DFT results

Within r2SCAN, a substitutional Pt impurity at the Ni site in Fe3Co3Ni2 (R-3m) (25% Pt substitution) (remark: doubtful: two programs disagree under PBEsol) is found to have a lattice constant c of 48.51 Å.
CsNa2Ag3P2 (C2/m) was studied in r2SCAN, where its lattice constant c equals 7.576 Å, its density equals 4.739 g/cm³, its mean distance to the nearest neighbour equals 2.775 Å and its mean distance from Cs to its 18 nearest neighbours equals 3.725 Å.
Within PBEsol, a substitutional Be impurity at the Sn site in SnS2 (I4_1/amd) (substituted fraction x = 1/8) is found to have a lattice constant c of 9.998 Å, a mean distance from the doped site to its 6 nearest neighbours of 2.416 Å and a change in volume per atom of -0.693 %.
A substitutional H impurity at the O site in scheelite-type SrMoO4 (I4_1/a) (12.5% H substitution) was studied in HSE06, where its lattice constant c equals 11.99 Å, its mean distance from the doped site to its nearest neighbour equals 1.743 Å and its change in volume per atom equals 0.120 %.